crystal	space group	method	result
La₄Ir₂Zn	Cm	r²SCAN	shortest La–Ir bond length 2.85 Å; shortest Ir–Zn bond length 2.90 Å; shortest La–Zn bond length 3.06 Å
Li₉Fe₃O₂F₁₄	P1̄	r2SCAN+U	shortest Li–F bond length 1.87 Å; shortest Fe–O bond length 1.88 Å; shortest Fe–F bond length 1.93 Å
Sr₂Cu₅Zn₅	Pmmm	r²SCAN	closest Cu–Cu contact distance 2.53 Å; shortest Cu–Zn bond length 2.55 Å; shortest Sr–Cu bond length 3.09 Å
C₁₅H₁₃CdN₃O₅S	P1̄	r2SCAN+rVV10	shortest H–O bond length 0.97 Å; shortest H–C bond length 1.08 Å; shortest N–C bond length 1.33 Å; shortest O–S bond length 1.46 Å; shortest N–Cd bond length 2.32 Å
Mg24Zr5	I-43m	r²SCAN	closest Mg–Mg contact distance 2.79 Å; shortest Mg–Zr bond length 3.10 Å
Sr11Ca4	P42/mnm	r²SCAN	closest Sr–Sr contact distance 3.84 Å; closest Ca–Ca contact distance 3.85 Å; shortest Sr–Ca bond length 3.97 Å
Ni3Sn-type LaAl₃	-	r²SCAN	closest Al–Al contact distance 2.75 Å; shortest La–Al bond length 3.24 Å
SrNiSi	P2₁/c	r²SCAN	shortest Ni–Si bond length 2.22 Å; shortest Sr–Ni bond length 2.94 Å